Formula; Space group; Case; Method; Remark; Result
Cr3Rh4; C2/m; -; GGA-PBEsol; -; density of electronic states g(E) within roughly 0.2 eV on either side of the Fermi level 1.159 states/eV per atom
V (vanadium); -; film with its surfaces parallel to the (111) planes, approx. thickness 8 Å, Ta instead of the outermost V; HISS; -; density of electronic states g(E) within roughly 0.2 eV on either side of the Fermi level 1.113 states/eV per atom
WRhPt; Imm2; (010) face, t_film = 9.7 Å; BLYP; -; density of electronic states g(E) within roughly 0.2 eV on either side of the Fermi level 1.098 states/eV per atom
IrCo; R-3m; (10-11) face, t_film = 6.8 Å; HSE; doubtful: the cells may be in different spin or electronic states, so their differences needn't come from the stated change; "density of electronic states g(E) within roughly 0.2 eV on either side of the Fermi level 0.431 states/eV per atom; spin polarization near EF -0.93 %; largest atomic spin magnetic moment 2.239 Bohr magnetons"
Hf4RhIn; P4/mmm; -; r²SCAN; -; density of electronic states g(E) within roughly 0.2 eV on either side of the Fermi level 0.608 states/eV per atom
CoNi2Sn4; C2/m; (110) face, t_film = 7.6 Å; r²SCAN; -; density of electronic states g(E) within roughly 0.2 eV on either side of the Fermi level 0.718 states/eV per atom
La2Co2Ge2N; C2/m; (010) surface, 7.9 Å film; vdW-DF3-opt2; -; density of electronic states g(E) within roughly 0.2 eV on either side of the Fermi level 0.825 states/eV per atom
ZrBi; P4/nmm; -; r²SCAN; -; "density of electronic states g(E) within roughly 0.2 eV on either side of the Fermi level 0.545 states/eV per atom; mean Fermi speed 5.358 10⁵ m/s"
TiOCl (titanium(III) oxychloride); Pmmn; ultrathin sheet, layer count 2; rev-vdW-DF2; -; density of electronic states g(E) within roughly 0.2 eV on either side of the Fermi level 0.531 states/eV per atom
AuCuIn; I4/mmm; (001) face, t_film = 20.4 Å; HSE; doubtful; density of electronic states g(E) within roughly 0.2 eV on either side of the Fermi level 0.286 states/eV per atom
TaSiP; P4/nmm; (100) face, t_film = 6.8 Å; r²SCAN; -; density of electronic states g(E) within roughly 0.2 eV on either side of the Fermi level 0.416 states/eV per atom
AuNiSb; F-43m; (110) surface, 10.6 Å film; DFT-LDA; doubtful; density of electronic states g(E) within roughly 0.2 eV on either side of the Fermi level 0.648 states/eV per atom
Hf2TaSi2; P4/mbm; (100) face, t_film = 10.2 Å; rMS-RPBEl; -; density of electronic states g(E) within roughly 0.2 eV on either side of the Fermi level 0.715 states/eV per atom
Rh3CoGa4; P4/mmm; (110) surface, 8.4 Å film; HSE; -; "density of electronic states g(E) within roughly 0.2 eV on either side of the Fermi level 0.276 states/eV per atom; spin polarization near EF 11.76 %; largest atomic spin magnetic moment 1.724 Bohr magnetons"
Co2PdNi4; R-3m; (11-20) face, t_film = 5.0 Å; GGA-PBEsol; -; "density of electronic states g(E) within roughly 0.2 eV on either side of the Fermi level 1.554 states/eV per atom; spin polarization near EF -79.10 %; largest atomic spin magnetic moment 1.981 Bohr magnetons"
TaCo2Ni; I-4m2; (100) face, t_film = 9.0 Å; HSE; -; "density of electronic states g(E) within roughly 0.2 eV on either side of the Fermi level 0.279 states/eV per atom; spin polarization near EF -6.75 %; largest atomic spin magnetic moment 1.990 Bohr magnetons"
Pt7AlGe2; I4/mmm; (100) face, t_film = 6.0 Å; r²SCAN; -; density of electronic states g(E) within roughly 0.2 eV on either side of the Fermi level 0.393 states/eV per atom
NbCoTe2; Cmce; ultrathin sheet, layer count 2; r2SCAN+D3(BJ); -; density of electronic states g(E) within roughly 0.2 eV on either side of the Fermi level 0.722 states/eV per atom
ZrTa2; P63/mmc; (10-10) surface, 9.6 Å film; HISS; -; density of electronic states g(E) within roughly 0.2 eV on either side of the Fermi level 0.969 states/eV per atom
La5NS4; I4/mmm; (110) face, t_film = 8.6 Å; MS1; -; density of electronic states g(E) within roughly 0.2 eV on either side of the Fermi level 0.340 states/eV per atom
TiMo2NbC4; C2/m; (010) face, t_film = 7.7 Å; WC; -; density of electronic states g(E) within roughly 0.2 eV on either side of the Fermi level 0.571 states/eV per atom
Cu5Zn2Al; -; film with its surfaces parallel to the (100) planes, t_film ≈ 7 Å, surface ∥ parent {110}_tet, Sn replacing the outermost Al; r²SCAN; doubtful; density of electronic states g(E) within roughly 0.2 eV on either side of the Fermi level 0.322 states/eV per atom
Ta2Mo3; P4/mmm; (101) face, t_film = 12.5 Å; r2SCAN+SOC; -; density of electronic states g(E) within roughly 0.2 eV on either side of the Fermi level 0.760 states/eV per atom
MgTiZn; P4/nmm; -; r2SCAN+D3(BJ); -; density of electronic states g(E) within roughly 0.2 eV on either side of the Fermi level 0.582 states/eV per atom